crystal	system	method	remark	result
slab model of the monoclinic Hf0.5Zr0.5O2 (001) surface (P21/c, free-standing, 6 cation layers)	alternating Hf and Zr planes, 4 H2O adsorbed per 27 Å² cell on each surface	r2SCAN+rVV10	not checked against measurements; some molecules are loosely bound and turn easily; sensitive to the arrangement of H	mean bond length of O bound to 2 cations (at the face with the higher vacuum level) 2.03 Å; mean Bader charge of O bound to 2 cations (at the face with the higher vacuum level) -1.28 e; mean bond length of O bound to 3 cations (at the face with the higher vacuum level) 2.10 Å; mean Bader charge of O bound to 3 cations (at the face with the higher vacuum level) -1.31 e; mean bond length of OH bound to 2 cations (at the face with the higher vacuum level) 2.18 Å; mean Bader charge of OH bound to 2 cations (at the face with the higher vacuum level) -0.69 e
free-standing ZrO2 slab (parent phase: polar orthorhombic Pca21, orientation: (011), cation layers: 8)	polar c axis, -1.5% in-plane biaxial strain, 1 OH⁻ on the P+ face and 1 H⁺ on the P− face per 37 Å²	r2SCAN+rVV10	not checked against measurements	mean bond length of O bound to 2 cations (at the polarization's negative face) 2.06 Å; mean Bader charge of O bound to 2 cations (at the polarization's negative face) -1.31 e; mean bond length of O bound to 3 cations (at the polarization's negative face) 2.12 Å; mean Bader charge of O bound to 3 cations (at the polarization's negative face) -1.31 e; mean bond length of OH bound to 2 cations (at the polarization's negative face) 2.21 Å; mean Bader charge of OH bound to 2 cations (at the polarization's negative face) -0.72 e
free-standing HfO2 slab (parent phase: polar orthorhombic Pca21, orientation: (111), cation layers: 2)	P ∥ c, OH⁻(ads) on the P+ face and H⁺(ads) on the P− face, 1 of each per 45 Å² cell	r2SCAN+rVV10	not checked against measurements	mean bond length of O bound to 2 cations (at the polarization's negative face) 2.00 Å; mean Bader charge of O bound to 2 cations (at the polarization's negative face) -1.28 e; mean bond length of O bound to 3 cations (at the polarization's negative face) 2.14 Å; mean Bader charge of O bound to 3 cations (at the polarization's negative face) -1.33 e; mean bond length of O bound to 4 cations (at the polarization's negative face) 2.18 Å; mean Bader charge of O bound to 4 cations (at the polarization's negative face) -1.32 e